Calculated properties

Formula; Space group; Case; Functional; Result
MnCoPdNi; Pmmm; Zn substituting for Ni, 12.5% Zn; GGA-PBE; "lattice parameter a 3.676 Å; lattice parameter b 3.713 Å; unit-cell parameter c 3.752 Å; average bond length at the dopant site (12 nearest neighbors) 2.655 Å; volumetric strain based on volume per atom 0.788 %"
BrClRb2(110); No. 123; film thickness 14.5 Å; PBE0@PBE; conduction band minimum below the vacuum level 0.9 eV